According to RPBE on rescaled r2SCAN geometries, a free-standing (100) slab, 0.77 nm thick, of orthorhombic NiSi (space group Pnma) (12-atomic-layer slab, Si-terminated on both sides, unrelaxed spacing of 0.87 Å to the subsurface Ni layer) (remark: this method missed its lab check on elements' work functions) has a work function Φ of 4.72 eV.
According to DFT (r2SCAN), a free-standing (101) slab, 0.79 nm thick, of tetragonal Al3Ti (space group I4/mmm) (D022 structure, 9 atomic layers, both faces Al-terminated and cut 0.87 Å above the next Al layer) (remark: this method missed its lab check on elements' work functions) has a work function Φ of 4.05 eV.
At the rev-vdW-DF2 level, SiCl adsorbed on Mo(111) (slab area 1.2 × 10⁻¹⁴ cm² per cell) shows a φ (coverage 0.8 nm⁻²) of 4.71 eV, an adsorbate Bader charge, averaged over the adlayer, at 0.8 adsorbates/nm² of -0.56 e, a φ (coverage 5.8 nm⁻²) of 5.26 eV, an adsorbate Bader charge, averaged over the adlayer, at 5.8 adsorbates/nm² of -0.51 e, a φ (coverage 6.7 nm⁻²) of 5.27 eV and an adsorbate Bader charge, averaged over the adlayer, at 6.7 adsorbates/nm² of -0.45 e.
At the DFT (r2SCAN) level, a freestanding [10-10]-oriented nanowire, 0.55 nm in diameter, of hexagonal Os (space group P63/mmc) (8-atom repeat unit) (remark: this method missed its lab check on elements' work functions; magnetic here, unlike the bulk, perhaps spuriously) shows a work function Φ of 4.70 eV.
According to r2SCAN+rVV10, a fully strained (unrelaxed in-plane) epitaxial Au layer on Zn(0001) (2 ML) has a WF of 5.37 eV, a shortest adlayer–Zn(substrate) interatomic distance, first adlayer of 2.77 Å, a Bader partial charge per atom in the first layer of -0.08 e, an absolute value of the Hirshfeld-projected spin moment per atom, top layer of 0.00 μ_B and a d-band center (εd) of the topmost layer relative to EF of -4.06 eV.
At the rev-vdW-DF2 level, C2H5 adsorbed on Ru(0001) (slab area 1.02 × 10⁻¹⁴ cm² per cell) shows a φ (coverage 4.9 nm⁻²) of 3.69 eV, an adsorbate Bader charge, averaged over the adlayer, at 4.9 adsorbates/nm² of -0.30 e, a φ (coverage 5.9 nm⁻²) of 3.65 eV, an adsorbate Bader charge, averaged over the adlayer, at 5.9 adsorbates/nm² of -0.30 e, a φ (coverage 6.9 nm⁻²) of 3.77 eV and an adsorbate Bader charge, averaged over the adlayer, at 6.9 adsorbates/nm² of -0.29 e.
According to r2SCAN+rVV10, pseudomorphic Pd on Al(100) (3 monolayers) has a WF of 5.16 eV, a shortest adlayer–Al(substrate) interatomic distance, first adlayer of 2.54 Å, an absolute value of the Hirshfeld-projected spin moment per atom, top layer of 0.17 μ_B and a d-band center (εd) of the topmost layer relative to EF of -1.59 eV.
At the rev-vdW-DF2 level, one cesium atom on an unsupported 1H-TaS2 monolayer with a pair of sulfur vacancies stacked directly above one another in the two faces (relaxed adsorbed position, 46 atoms per periodic cell of the sheet) shows a work function of the atom-bearing side of 4.56 eV.
According to RPBE//r2SCAN+rVV10, Br-adsorbed Cu(110) (θ = 1.4 Br/nm², initially adsorbate-free surface) (periodic surface cell, 0.72 nm² in area) (remark: r2SCAN+rVV10 missed its lab check on level shifts) has a WF of 4.72 eV and a change in work function from the unmodified surface of 0.42 eV.
At the r2SCAN+rVV10 level, pseudomorphic V on Au(110) (1 monolayer) shows a WF of 3.53 eV, a shortest adlayer–Au(substrate) interatomic distance, first adlayer of 2.69 Å, a Bader partial charge per atom in the first layer of 0.95 e, an absolute value of the Hirshfeld-projected spin moment per atom, top layer of 2.86 μ_B and a d-band center (εd) of the topmost layer relative to EF of 0.80 eV.
According to rev-vdW-DF2, the C(ad) layer on Sc/Si-terminated ScSi(010) (cell edges c < a < b) (slab area 1.16 × 10⁻¹⁴ cm² per cell) has a φ (coverage 0.9 nm⁻²) of 2.95 eV and an adsorbate Bader charge, averaged over the adlayer, at 0.9 adsorbates/nm² of -2.37 e.
According to RPBE on rescaled r2SCAN geometries, a free-standing (111) slab, 3.07 nm thick, of cubic Al3Sc (space group Pm-3m) (slab of 13 atomic layers, ordered H adlayer (3.5 atoms/nm²) on the top surface) (remark: this method missed its lab check on elements' work functions) has a WF (avg. of top and bottom faces) of 4.11 eV.
According to rev-vdW-DF2, an adlayer of Cp on Co/Si-terminated CoSi(100) (slab area 1.56 × 10⁻¹⁴ cm² per cell) has a φ (coverage 5.1 nm⁻²) of 4.48 eV and an adsorbate Bader charge, averaged over the adlayer, at 5.1 adsorbates/nm² of -0.18 e.
At the rev-vdW-DF2 level, an adlayer of atomic I on Al/Rh-terminated RhAl(110) (1.01 nm² cell) shows a φ (coverage 4.0 nm⁻²) of 4.78 eV, an adsorbate Bader charge, averaged over the adlayer, at 4.0 adsorbates/nm² of -0.33 e, a φ (coverage 4.9 nm⁻²) of 4.95 eV, an adsorbate Bader charge, averaged over the adlayer, at 4.9 adsorbates/nm² of -0.37 e, a φ (coverage 5.9 nm⁻²) of 5.07 eV and an adsorbate Bader charge, averaged over the adlayer, at 5.9 adsorbates/nm² of -0.39 e.
According to rev-vdW-DF2, an adlayer of Me-amd on Si-terminated NiSi2(111) (1.54 nm² cell, Me-amd: N,N'-dimethylacetamidinate) (remark: at best metastable in rev-vdW-DF2; a forced packing, past saturation) has a φ (coverage 4.6 nm⁻²) of 2.21 eV and an adsorbate Bader charge, averaged over the adlayer, at 4.6 adsorbates/nm² of -0.89 e.
According to PBEsol on rescaled r2SCAN geometries, a free-standing 0.65 nm thick (110) film of ZrN (space group Fm-3m) (4 atomic layers) (remark: this method missed its lab check on elements' work functions) has a work function Φ of 3.04 eV.